orthorhombic ordered Ge₀.₅Si₀.₅O₂ (C222₁) / PBE / atomic volume 15.3 Å3/atom
orthorhombic Ru2 Si1 (Pnma) / PBEsol / atomic volume 12.9 Å3/atom